reaction Ru(EtCp)(dmpd)* → Ru(cyclo[C(CH2CH3)CCHCHCH])(dmpd)* + H* on Ru(10-15), dmpd: 2,4-dimethylpentadienyl by harmonic transition-state theory on rev-vdW-DF2 (remark: this method missed its lab check on barriers; the barrier may be far too high, as the path may not begin at the reactant's lowest pose) => log10 of the rate constant of the forward reaction in s⁻¹ at 200 °C 3.3, log10 of the rate constant of the forward reaction in s⁻¹ at 300 °C 5.0, log10 of the rate constant of the forward reaction in s⁻¹ at 400 °C 6.1, log10(k_rev/s⁻¹) at 300 °C, per site at unit coverages -9.9, log10 of the reactive sticking probability at 300 °C 0.0
the reaction Al(CH3)3F* → Al(CH3)2F* + CH3* on Mo(321) by harmonic transition-state theory on rev-vdW-DF2 (remark: this method missed its lab check on barriers; a bond is so stretched that an adsorbate may be little more than its pieces; the barrier may be far too high, as the path may not begin at the reactant's lowest pose; the path may not begin at the reactant's pose) => log10 of the rate constant of the forward reaction in s⁻¹ at 200 °C 9.4, log10 of the rate constant of the forward reaction in s⁻¹ at 300 °C 10.2, log10 of the rate constant of the forward reaction in s⁻¹ at 400 °C 10.7